Calculated properties

Within r²SCAN+SOC, In5GaP2Bi4 [C2] is found to have a density of states within about 0.4 eV of the Fermi level of 0.095 states/eV per atom.
tetragonal AgPdZr4 [P4/mmm] was studied in hybrid DFT (HSE06), where its density of states within about 0.4 eV of the Fermi level equals 0.450 states/eV per atom.
monoclinic AgPd2SrBa [C2] was studied in GAM, where its density of states within about 0.4 eV of the Fermi level equals 0.445 states/eV per atom and its energy of mixing from Sr2Pd2Ag and Ba2Pd2Ag in the Immm structure equals 4.110 meV/atom.
orthorhombic V3TiC4 [Pmm2] was studied in DFT (r2SCAN), where its density of states within about 0.4 eV of the Fermi level equals 0.552 states/eV per atom and its highest zone-centre vibration of the computed cell equals 714.1 cm⁻¹.
trigonal Ga2LaCaSi2 [P-3m1] was studied in DFT (r2SCAN), where its density of states within about 0.4 eV of the Fermi level equals 0.349 states/eV per atom and its highest zone-centre vibration of the computed cell equals 373.3 cm⁻¹.
Within DFT (PBEsol), orthorhombic InCo2B2 [Cmmm] is found to have a density of states within about 0.4 eV of the Fermi level of 0.523 states/eV per atom, a shear modulus (Hill average) of 61.79 GPa, a Young's modulus (Hill average) of 167.8 GPa, a highest zone-centre vibration of the computed cell of 877.2 cm⁻¹, a Poisson's ratio (Hill average) of 0.357 and a longitudinal speed of sound in a polycrystal of 5.756 km/s.
monoclinic CSi3 [Cm] was studied in HISS, where its density of states within about 0.4 eV of the Fermi level equals 0.029 states/eV per atom.
monoclinic ordered Y2Hf0.5Zr0.5N3 [C2/m] was studied in HSEsol+SOC, where its density of states within about 0.4 eV of the Fermi level equals 0.157 states/eV per atom.
HfV3S3Se5 [Pm] was studied in DFT (LDA), where its density of states within about 0.4 eV of the Fermi level equals 0.708 states/eV per atom, its spin polarisation near the Fermi level equals 28.06 % and its largest spin moment on one atom equals 0.840 μB.
tetragonal RhCoTa10 [I4/mmm] was studied in r²SCAN+rVV10, where its density of states within about 0.4 eV of the Fermi level equals 0.860 states/eV per atom and its energy of mixing from Ta5Rh and Ta5Co in the P4/mmm structure equals 6.599 meV/atom.
Within rVV10, monoclinic NbWS2TeSe [Pm] is found to have a density of states within about 0.4 eV of the Fermi level of 0.437 states/eV per atom, a shear modulus (Hill average) of 24.16 GPa, a Young's modulus (Hill average) of 61.77 GPa, a highest zone-centre vibration of the computed cell of 375.1 cm⁻¹ and a Poisson's ratio (Hill average) of 0.278.
Within r²SCAN+D3(BJ)-ATM, monoclinic GaAg2SrSi [C2] is found to have a density of states within about 0.4 eV of the Fermi level of 0.366 states/eV per atom.
trigonal Pt9FeMn2 [P-3m1] was studied in optB88-vdW, where its density of states within about 0.4 eV of the Fermi level equals 0.798 states/eV per atom, its spin polarisation near the Fermi level equals 1.13 % and its largest spin moment on one atom equals 3.679 μB.
Within LAK, rhombohedral Al4Hf3B2 [R32] is found to have a density of states within about 0.4 eV of the Fermi level of 0.129 states/eV per atom.
orthorhombic SnIn2Cu4Au [Pmm2] was studied in DFT (PBEsol), where its density of states within about 0.4 eV of the Fermi level equals 0.376 states/eV per atom and its highest zone-centre vibration of the computed cell equals 253.9 cm⁻¹.
trigonal Pt9CoMn2 [P-3m1] was studied in DFT (PBEsol) (remark: not the ground state), where its density of states within about 0.4 eV of the Fermi level equals 1.019 states/eV per atom, its spin polarisation near the Fermi level equals -11.84 %, its shear modulus (Hill average) equals 104.4 GPa, its Young's modulus (Hill average) equals 275.4 GPa, its elastic constant C11 equals 415.9 GPa and its elastic constant C12 equals 185.6 GPa.
Within r²SCAN-L, tetragonal TaZrSi [P4/nmm] is found to have a density of states within about 0.4 eV of the Fermi level of 0.421 states/eV per atom.
VMnSe2 [P-4m2] was studied in rVV10, where its density of states within about 0.4 eV of the Fermi level equals 0.469 states/eV per atom and its largest spin moment on one atom equals 2.062 μB.
trigonal HfSeTe [P3m1] was studied in DFT (LDA), where its density of states within about 0.4 eV of the Fermi level equals 0.277 states/eV per atom.
Within DFT (LDA), monoclinic Ga2Co3Mn [P2/m] is found to have a density of states within about 0.4 eV of the Fermi level of 0.739 states/eV per atom, a spin polarisation near the Fermi level of 32.27 % and a largest spin moment on one atom of 2.845 μB.
Within DFT (PBEsol), Ba4Pt2ZnCuSb4 [Imm2] (-2% uniaxial strain along [001]) is found to have a density of states within about 0.4 eV of the Fermi level of 0.284 states/eV per atom, an energy relative to the unstrained cell of 3.284 meV/atom and a uniaxial stress, positive in tension of -1.879 GPa.
TaNb2Co6Cu3 [Immm] was studied in DFT (r2SCAN), where its density of states within about 0.4 eV of the Fermi level equals 0.480 states/eV per atom, its shear modulus (Hill average) equals 70.72 GPa, its Young's modulus (Hill average) equals 192.7 GPa, its highest zone-centre vibration of the computed cell equals 266.9 cm⁻¹, its energy of mixing from NbCo2Cu and TaCo2Cu in the Fm-3m structure equals 0.192 meV/atom and its Poisson's ratio (Hill average) equals 0.362.
Within DFT (PBEsol), Hf5Sc3In [Fmm2] is found to have a density of states within about 0.4 eV of the Fermi level of 1.230 states/eV per atom, a shear modulus (Hill average) of 41.55 GPa, a Young's modulus (Hill average) of 107.9 GPa, a highest zone-centre vibration of the computed cell of 217.0 cm⁻¹, an energy of mixing from Sc8In and Hf8In in the I4/mmm structure of 31.29 meV/atom and a Poisson's ratio (Hill average) of 0.298.
Within HISS, tetragonal Ag2Zr8InMg [I4/mmm] is found to have a density of states within about 0.4 eV of the Fermi level of 0.491 states/eV per atom.